Calculated properties

With r²SCAN+rVV10, we obtain for the (001) surface of TiTaSe (space group P4/nmm) a surface energy of 0.2 J/m².

Calculations on Zr7In3N2 (space group Cmmm) with DFT (r2SCAN) yield a formation energy of -0.9 eV per atom.

Calculations on KCu2NbS4 (space group Ama2, orthorhombic) with r²SCANh yield a formation energy of -1.0 eV per atom.

Calculations on CaLaGa3O7 (space group P2_1, monoclinic) with DFT (r2SCAN) yield an energy of a vacancy of O in a face of 3.21 eV.

With r²SCANh, we obtain for chalcopyrite CdSnAs2 (space group I-42d, tetragonal) a calculated band gap of 0.4 eV. As measured, it has a band gap of 0.26 eV (chalcopyrite, 0 K).

Calculations on Cs4Mg3Cl10 (space group I4/mmm) with hybrid DFT (HSE06) yield a calculated band gap of 5.8 eV.

Calculations on interstitial Zn in GeSi3 (space group P-4m2) with r²SCAN, against HSE06's band edges yield a defect's donor level, below the conduction-band bottom of 0.78 eV and a defect's deepest level, from the nearer band edge of 0.15 eV.

With PBEsol, harmonic, we obtain for ThSi2-type YSi2 (space group I4_1/amd, tetragonal) a lowest optical phonon at Γ (negative if imaginary) by PBEsol of 106 cm⁻¹, a highest phonon at Γ without the LO shift by PBEsol of 445 cm⁻¹, a lowest phonon among the waves that double the cell (negative if imaginary) by PBEsol of 57 cm⁻¹, a most imaginary phonon (negative, or 0 if there is none) by PBEsol of 0 cm⁻¹, a top of the phonon spectrum by PBEsol of 445 cm⁻¹ and a mean phonon frequency by PBEsol of 220 cm⁻¹.

Calculations on the (1 1 0) facet of NiRhP (space group P4/nmm, tetragonal) (without spin polarization) with DFT (r2SCAN) yield a surface energy of 1.8 J/m².

With optB88-vdW, we obtain for BiI3-type VBr3 a volume of 27 Å³ per atom.

With DFT (r2SCAN), we obtain for the (10-11) facet of Cd2Al2O5 (space group R3m, rhombohedral) a surface energy of 0.5 J/m².

Calculations on MgHf3N4 (space group I4/mmm) with DFT (r2SCAN) yield a shear modulus of 189 GPa and a Young's modulus of 455 GPa.

With DFT (r2SCAN), we obtain for MgZr4C3 (space group R-3m) a density of 5.50 g/cm³, an energy above competing phases of 16 meV/atom, a cohesive energy of 6.71 eV/atom and a states at Fermi level of 0.30 per eV per atom.

Calculations on Ca4S3 (space group Pm-3m, cubic) with vdW-DF3-opt2 yield a density of 2.39 g/cm³, an energy above competing phases of 70 meV/atom and a states at Fermi level of 0.10 per eV per atom.

With r²SCAN+rVV10, we obtain for Ba2Lu(BO3)2Cl (space group P2_1/m, monoclinic) a volume of 15 Å³ per atom.

Calculations on the (1 1 0) facet of half-Heusler LaPtBi with r²SCAN+rVV10 yield a surface energy of 1.1 J/m².

Calculations on BaCoO2 (space group P3_121, trigonal) with hybrid DFT (HSE06) yield a calculated least direct gap of 2.80 eV, a density of 5.66 g/cm³ and an energy above competing phases of -11 meV/atom.

Calculations on RuMo7(P2O7)8 (space group P-1, triclinic) with r²SCAN+U yield a calculated least direct gap of 0.80 eV.

With DFT (r2SCAN), we obtain for the (11-21) surface of Fe6Al2B (space group P-62m) a surface energy of 2.3 J/m².

Calculations on ZrNBr (space group Pmmn) with r²SCAN+rVV10 yield a density of 4.77 g/cm³, an energy above competing phases of 43 meV/atom and a cohesive energy of 5.99 eV/atom.

With hybrid DFT (HSE06), we obtain for Cs2MgTe2 (space group Ibam) a calculated least direct gap of 3.38 eV and a calculated band gap with spin-orbit coupling of 3.08 eV.

Calculations on interstitial Si in SnWO4 (space group Pnna) with the study of a defect (r²SCAN, against HSE06's band edges) yield a defect's formation energy in mid-gap, under the growth that favours it of 1.40 eV and an interstitial's formation energy in mid-gap, from its element of -2.06 eV.

With r²SCAN+rVV10, we obtain for Sm16RuZn7Sb32 (space group I-42m, tetragonal) a bulk modulus of 68 GPa.

With r²SCAN+rVV10, we obtain for the (2 0 -3) facet of Ba2LaAg5Se6 (space group C2/m, monoclinic) (remark: may be polar) a surface energy of 0.7 J/m².